Task: estimate the r2SCAN+rVV10 result for K2NpBr6 (space group P-31m, trigonal).
Answer: spontaneous magnetization 0.10 T

Q: What does r2SCAN+U give for CrO (chromium monoxide) (space group Cccm, orthorhombic)?
A: The magnitude of the O quadrupole coupling constant is 0.155 MHz and the position of the highest-frequency peak in the oxygen NQR spectrum is 0.044 MHz.

Q: What does r2SCAN+rVV10 give for La3ScSb2 (space group Immm)?
A: The Im ε_inter at ħω = 3 eV is 10 and the Im ε_inter at ħω = 5 eV is 8.9.

Task: estimate the r2SCAN result for Ca2Nb2O7 (space group C2/m).
Answer: conduction-band effective mass 3.80 m_e

Task: estimate the r2SCAN result for Sr5Si2As (space group I4/mcm, tetragonal).
Answer: interstitial electron count per f.u. 0.34

Task: estimate the r2SCAN result for SrScPuO6 (space group P-31c, trigonal).
Answer: B/G ratio 2.31, speed of sound (longitudinal) 4.89 km/s, shear wave velocity 2.56 km/s, vm 2.87 km/s, θD 345 K and minimal lattice thermal conductivity (k_min) 0.91 W/(m K)

Q: What does r2SCAN+U shifted to the HSE06 gap give for Ba2YCoO5 (space group P21, monoclinic)?
A: The lowest photon energy with direct absorption coefficient α_dir ≥ 1 μm⁻¹ is 3.39 eV, the theoretical blueshift of the absorption onset from the bandgap is 0.04 eV, the lowest photon energy with direct absorption coefficient α_dir ≥ 10 μm⁻¹ is 3.71 eV, the α_dir(589 nm) is 0.00 per μm and the ideal solar conversion efficiency of a 0.5 micron thick PV cell without phonon-assisted absorption is 1.8 %.

Q: What does r2SCAN+rVV10 give for Y2TiTe4 (space group C2/m, monoclinic)?
A: The mean atomic volume is 30.8 Å³ per atom.

Task: estimate the r2SCAN result for Ta4Fe2C (space group Fd-3m, cubic).
Answer: Fermi-level density of states g(EF) in the presence of SOC 0.57 per eV per atom and SOC-corrected cohesive energy 7.03 eV atom⁻¹

Q: What does r2SCAN shifted to the HSE06 gap give for AgBiOTe (space group P4/nmm, tetragonal)?
A: The static refractive index n(0) is 3.62, the high-frequency dielectric constant is 13.1, the RI at 589 nm is 4.31, the optical anisotropy Δn in the long-wavelength limit is 0.149, the Δn(589 nm) is 0.913 and the lowest photon energy with direct absorption coefficient α_dir ≥ 1 μm⁻¹ is 1.13 eV.

Task: estimate the r2SCAN result for Zr3MnPd12 (space group P4/mmm, tetragonal).
Answer: zz component of the Mn electric-field-gradient tensor in its principal axis system 0.49 ×10²¹ V/m², manganese electric field gradient (EFG) asymmetry parameter 0.00, magnitude of the Mn quadrupole coupling constant 3.94 MHz and position of the highest-frequency peak in the manganese NQR spectrum 1.18 MHz

Task: estimate the r2SCAN result for Ba3In2Sn4 (space group C2/m).
Answer: mean atoms-in-molecules (AIM) basin volume for Ba 30.4 Å3, mean atoms-in-molecules (AIM) basin volume for In 29.4 Å3 and mean atoms-in-molecules (AIM) basin volume for Sn 40.3 Å3

Q: What does HSE06 give for CsCu2F7 (space group C2/c)?
A: The theoretical band gap Eg is 3.34 eV.

Task: estimate the r2SCAN+rVV10 result for C40H26K2O8 (space group C2/c, monoclinic).
Answer: heat of formation -0.29 eV atom⁻¹

Q: What does r2SCAN+rVV10 give for C10H10OS (space group P-1, triclinic)?
A: The mean atoms-in-molecules (AIM) basin volume for C is 11.2 Å3, the mean atoms-in-molecules (AIM) basin volume for H is 6.1 Å3, the mean atoms-in-molecules (AIM) basin volume for O is 13.3 Å3 and the mean atoms-in-molecules (AIM) basin volume for S is 25.6 Å3.

Task: estimate the r2SCAN result for NiPd3Ge2 (space group Ibam, orthorhombic).
Answer: Im ε_inter at ħω = 0.5 eV 45, Im ε_inter at ħω = 0.75 eV 45, Im ε_inter at ħω = 1 eV 34, Im ε_inter at ħω = 1.25 eV 34, Im ε_inter at ħω = 1.5 eV 34 and Im ε_inter at ħω = 2 eV 19

Q: What does r2SCAN+rVV10 give for C8H2O3Cl2 (space group C2/c, monoclinic)?
A: The C 2p PDOS per atom integrated over occupied states is 2.5, the DOS-weighted average of E − E_VBM over occupied C 2p states is -5.22 eV, the H 1s PDOS per atom integrated over occupied states is 0.7, the DOS-weighted average of E − E_VBM over occupied H 1s states is -5.78 eV, the O 2p PDOS per atom integrated over occupied states is 4.5 and the DOS-weighted average of E − E_VBM over occupied O 2p states is -3.89 eV.

Q: What does r2SCAN give for CoRh2Ga3 (space group P4/mmm)?
A: The elastic stiffness constant C11 is 300 GPa, the elastic stiffness constant C12 is 143 GPa, the elastic stiffness constant C13 is 152 GPa, the elastic stiffness constant C33 is 271 GPa, the elastic stiffness constant C44 is 97.6 GPa and the elastic stiffness constant C66 is 93.2 GPa.

Q: What does r2SCAN+rVV10 give for In2MoO4(TeO3)2 (space group P21/c)?
A: The Te 5s PDOS per atom integrated over occupied states is 1.4, the DOS-weighted average of E − E_VBM over occupied Te 5s states is -7.98 eV, the Te 5p PDOS per atom integrated over occupied states is 1.8, the DOS-weighted average of E − E_VBM over occupied Te 5p states is -4.30 eV, the O 2p PDOS per atom integrated over occupied states is 4.9 and the DOS-weighted average of E − E_VBM over occupied O 2p states is -2.75 eV.

Q: What does r2SCAN+rVV10 give for RbCuPS4 (space group I4/mcm)?
A: The B/G ratio is 2.30, the speed of sound (longitudinal) is 3.32 km/s, the shear wave velocity is 1.74 km/s, the vm is 1.95 km/s, the θD is 190 K and the minimal lattice thermal conductivity (k_min) is 0.41 W/(m K).

Q: What does HSE06 give for Ce6MnSi2S14 (space group P3)?
A: The theoretical direct gap Eg^dir is 2.37 eV.

Q: What does r2SCAN give for ScHf2Pd9 (space group P4/mmm, tetragonal)?
A: The Fermi-level density of states g(EF) in the presence of SOC is 0.13 per eV per atom.

Q: What does r2SCAN give for PtAgZn4 (space group C2/m)?
A: The orbital-resolved DOS at EF for Pt 5d (eV⁻¹ per Pt atom) is 0.22, the orbital-resolved DOS at EF for Ag 4d (eV⁻¹ per Ag atom) is 0.031 and the orbital-resolved DOS at EF for Zn 3d (eV⁻¹ per Zn atom) is 0.006.

Q: What does r2SCAN give for Sr(BH4)2 (strontium borohydride) (space group Pbcn, orthorhombic)?
A: The zz component of the Sr electric-field-gradient tensor in its principal axis system is 2.08 ×10²¹ V/m², the strontium electric field gradient (EFG) asymmetry parameter is 0.54, the magnitude of the Sr quadrupole coupling constant is 15.4 MHz, the position of the highest-frequency peak in the strontium NQR spectrum is 2.50 MHz, the zz component of the B electric-field-gradient tensor in its principal axis system is 0.21 ×10²¹ V/m² and the boron electric field gradient (EFG) asymmetry parameter is 0.75.